Task: estimate the r²SCAN+rVV10 result for Tl2MoI6 (R-3).
Answer: interlayer slip barrier per unit area 4.13 meV/Å² and sliding barrier ΔE_slide (larger value if there are two inequivalent gaps) 4.13 meV/Å²